Computed values

Compound & Space group & Case & Theory & Remark & Result \\
\hline
Au$_{5}$Cu$_{6}$Zn & Immm, No. 71 & - & GGA-PBEsol & - & K$_{0}$ 165 GPa \\
Nb$_{2}$MoGa$_{2}$ & P4/mbm, No. 127 & neutral interstitial H (H$_\text{i}$), 30-atom cell & HSE12 & - & density of states N(E) averaged over approximately E$_{F}$ ± 0.4 eV 0.300 states/eV per atom \\
ordered W$_{0.5}$Mo$_{0.5}$Se$_{1.5}$Te$_{0.5}$ & P-3m1, No. 164 & Bi-on-Te substitution (Bi$_\text{Te}$), 1 in 8 & r2SCAN+D3(BJ) & doubtful: the moment doesn't fit the electron count, so bands are partly filled on this k-mesh & net spin magnetization integrated over the cell 0.874 Bohr magnetons; maximum local spin moment 0.100 Bohr magnetons \\
ordered Zr$_{1.5}$Ti$_{0.5}$Ge & Fmm2, No. 42 & - & GGA-PBEsol & - & calculated electronic band gap 0.00 eV \\